DFT results

GaGeSe (R-3m) was studied in HSE06 with spin-orbit coupling where it matters, at 300 K, where its valence-band DOS effective mass m_d* from HSE06 equals 0.68 m₀.

Ag7Cd4SnGe4S16 (P1) was studied in r2SCANh, where its V/N equals 23.4 A^3/atom.

chalcopyrite CuBSe2 (I-42d) was studied in HSE06, where its computed bandgap equals 2.36 eV.

Within r2SCAN+rVV10, Ag3Sn2Si3P6 (I-43m) is found to have a magnetization M of 0.00 μB/atom.

BaPt (P6_3/mmc) was studied in rev-vdW-DF2, where its magnetization M equals 0.00 μB/atom.

The (101) face of TiNbOs (Cmcm) was studied in r2SCAN, where its vacuum work function equals 3.88 eV.

PbZn16Ti7O32 (C2) was studied in r2SCANh, where its computed bandgap equals 3.72 eV.

Within r2SCAN+U, YFeW2O8 (P-1) is found to have a bulk modulus B_0 of 138 GPa.